Simulation summary

Ti₄RhCo₃ (P4/mmm), lattice parameters set to Sc₄RhCo₃ values / WC / magnetic moment: 0.4 μB per atom
Fe₄PdPtB₄ (P4/m), antiferromagnetic order between adjacent (001) planes / HISS / magnetic moment: 0.0 μB per atom
1T-MnTe2 (P-3m1) / vdW-DF-cx / magnetic moment: 1.0 μB per atom
Mo₂VTe₄ (P1̄), lattice parameters set to Ti₂VTe₄ values / PBEsol / magnetic moment: 0.0 μB per atom
Ru₃Ge (Fm3̄m), lattice parameters set to Fe₃Ge values / LDA+SOC / magnetic moment: 0.0 μB per atom
Mn₂FeCoC₄ (I4̄) / BEEF-vdW / magnetic moment: 0.1 μB per atom
FrKMnF₅ (Pmmm), shear strain of +3.6% between the [001] and [100] directions / M05-2X / magnetic moment: 0.0 μB per atom
BaSrMnO₄ (I4mm) / PBEsol+U / magnetic moment: 0.0 μB per atom
HfMnAu₆ (C2/m), uniaxially strained by +1.2% along [010] / PBEsol / magnetic moment: 0.5 μB per atom
Cu₄ZnCdO₈ (F4̄3m) / v2-sregTM / magnetic moment: 0.6 μB per atom
CoNi₂Sn (P4/mmm) / PBEsol+SOC / magnetic moment: 0.3 μB per atom
Rb₂LiCrI₆ (P3̄m1), -1.5% isotropic strain within the (0001) plane / r²SCAN / magnetic moment: 0.3 μB per atom